Calculated properties

Within r2SCAN+U, KNiH9C2O10 [P-1, no. 2] (remark: the magnetic order is undecided) is found to have a net spin moment of 0.09 μB per atom.